First-principles data

According to MACE-MPA-0 (machine-learned potential), Ga2ScAl3B2N8 (Cm, No. 8) (remark: doubtful: the cell and its end members may not have kept one structure) has an E_mix (ref. GaAl2BN4 and GaSc2BN4, both Aem2) of 48.52 meV per atom.
At the rev-vdW-DF2 level, Ga2Sc3AlB2N8 (C2, No. 5) (remark: doubtful: it includes the strain energy of another functional's geometry) shows an E_mix (ref. GaAl2BN4 and GaSc2BN4, both Aem2) of 102.9 meV per atom.